Simulation summary

Q: What does r2SCAN meta-GGA give for Cs3AsO4 (Pnma)?
A: The highest polar longitudinal frequency is 816 cm-1.

Q: What does r2SCAN+U give for ScGa2MoO6 (C2/c) (at 300 K)?
A: The cubic forces at classical thermal displacements percent of harmonic is 16, the four phonon percent of heat carrying phonons scattering is 3 and the tunnelling percent of conductivity is 2.